DFT results

When the vanadium tungsten nitride VWN2 [Imm2, No. 44] (+0.8% uniaxial strain along [001]) is calculated with PBE, the longest V bond length in the first coordination shell is 2.144 angstrom and the average transverse strain is -0.152 %.
We ran PBE+D3(BJ) on the vanadium platinum selenide VPtSe4 [C2/m, No. 12] (-0.8% biaxial strain in the (100) plane) and found that its longest V bond length in the first coordination shell is 2.504 angstrom and its out-of-plane strain ε⊥ for the (100) orientation is 0.897 %.
When the zirconium tungsten vanadium oxide Zr2WVO8 [Cmmm, No. 65] is calculated with r²SCAN, the longest V bond length in the first coordination shell is 2.154 angstrom.
We ran PBEsol on the titanium vanadium oxide TiVO4 [Cmmm, No. 65] (-1.6% biaxial strain in the (100) plane) and found that its longest V bond length in the first coordination shell is 1.937 angstrom and its out-of-plane strain ε⊥ for the (100) orientation is 0.584 %.
When the zirconium vanadium ruthenium silicide Zr2VRu3Si3 [Amm2, No. 38] (-1% biaxial strain in the (001) plane) is calculated with PBEsol, the longest V bond length in the first coordination shell is 3.002 angstrom and the out-of-plane strain ε⊥ for the (001) orientation is 0.824 %.
We ran PBEsol on ordered VSe0.5S0.5 [C2/m, No. 12] (-1.5% uniaxial strain along [010]) and found that its longest V bond length in the first coordination shell is 2.743 angstrom and its average transverse strain is 0.369 %.
When the niobium vanadium nitride Nb2VN3 [Immm, No. 71] (at 3 GPa) is calculated with PBEsol, the longest V bond length in the first coordination shell is 2.148 angstrom and the volume change is -0.915 %.
We ran PBE+D3(BJ) on VCl2 [C2/m] (-1% biaxial strain in the (001) plane) and found that its longest V bond length in the first coordination shell is 2.451 angstrom and its out-of-plane strain ε⊥ for the (001) orientation is 0.781 %.